PBEsol ΔSCF on HSE06 geometries gives an O atom (bonded to 2 Si at 1.63 to 1.64 Å with an angle of 143°; 4.3 Å from the defect's centre; 0.6 Å into the amorphous SiO2 from the Si0.75Ge0.25/SiO2 interface at the channel's upper face) at a Si vacancy with added H (charge 0; spin moment 1 μB; 2.7 Å into the Si0.75Ge0.25 from the Si0.75Ge0.25/SiO2 interface at the channel's upper face) in a stack of HfO2/SiO2 on Si0.75Ge0.25(001) strained to Si (remark: atoms' shifts narrowly missed their lab check; one small model of the interface; the alloy is an ordered stand-in) an O 1s chemical shift due to initial-state effects, relative to the same atom in the defect-free system of 0.12 eV and a contribution of final-state screening to the oxygen 1s XPS shift compared with the same atom without the defect of -0.15 eV.